DFT results

Crystal & Space group & System & Theory & Remark & Result \\
\hline
Cu2CrSbTe4 & R-3m & 2 + 2 superlattice & HSE06 & - & theoretical electronic band gap 0.41 eV \\
Ta2Nb2Mn3Fe & Pmm2 & 2 + 2 superlattice & PET-OMat-S (machine-learned potential) & - & bulk modulus 207 GPa \\
ordered Cs$_{0.5}$Rb$_{0.5}$CuS$_{0.5}$Se$_{0.5}$ & No. 38 & 1 + 1 superlattice & HSE06 & - & V/N 34.5 Å³/atom \\
cobalt zirconium germanide (Co$_{2}$ZrGe$_{2}$) & No. 139 & - & RPA@r2SCAN & - & ΔE$_{f}$ -0.46 eV/atom \\
Au2InSn & P-6m2 & 1 + 1 superlattice & PET-OMAD-S (machine-learned potential) & - & ΔE$_{f}$ -0.22 eV/atom \\
cobalt aluminum gallium germanide (Co$_{4}$Al$_{4}$GaGe) & No. 164 & 1 + 1 superlattice & LDA & - & DOS within ~0.4 eV of E$_{F}$ 0.687 states/eV per atom \\
platinum indium silicide (PtInSi) & No. 129 & - & r2SCAN & - & V/N 18.7 Å³/atom \\
manganese selenide (MnSe) & No. 194 & - & TASK & not the ground state & net magnetic moment μ 2.48 μ_B/atom \\
NiZn$_{3}$ intermetallic & No. 139 & - & PBEsol & - & DOS within ~0.4 eV of E$_{F}$ 0.301 states/eV per atom \\
ordered Sr$_{0.5}$Ca$_{0.5}$MoO$_{4}$ & No. 2 & 2 + 2 superlattice & PET-OMAD-S+D3(BJ) (machine-learned potential) & - & V/N 13.2 Å³/atom \\
lithium manganese chloride (Li$_{2}$MnCl$_{4}$) & No. 65 & - & PBEsol & - & orbital part of the moment on the most strongly magnetic element 0.003 μ_B; Hill-averaged Poisson ratio 0.248; polycrystalline longitudinal sound velocity 4.232 km s⁻¹; aggregate shear-wave velocity V$_{S}$ 2.449 km s⁻¹; Debye temperature derived from elastic moduli 302.9 K \\
ordered Cu$_{3}$Si$_{0.5}$Ge$_{0.5}$ & No. 25 & 1 + 1 superlattice & PBEsol & - & DOS within ~0.4 eV of E$_{F}$ 0.267 states/eV per atom \\